Computed values

According to r²SCAN, Sn2VNb4 [R-3m] has a CIELAB lightness L* of 78, a CIELAB a* of 1, a b* of 3 and a chroma in the CIE L*a*b* colour space of 3.
According to r²SCAN, PdPt2Ge [Fmmm] has a CIELAB lightness L* of 82, a CIELAB a* of 2, a b* of 2 and a chroma in the CIE L*a*b* colour space of 3.